Computed values

When InKSb3P in P21/m is calculated with AMSET without the carriers' screening of phonons (r2SCAN's bands fitted to HSE06's, with spin-orbit coupling), the AMSET-calculated mobility at 300 K for an electron concentration of 10¹⁹ cm⁻³ is 120 cm2/V·s.